Simulation summary

With rev-vdW-DF2, we obtain for SiCl₂F* → SiCl₂* + F* on Si/Ti-terminated Ti₅Si₃(0001) (remark: not checked against measurements; the program warned about an electronic state) a ΔE of reaction with adsorbates at infinite separation of -1.20 eV.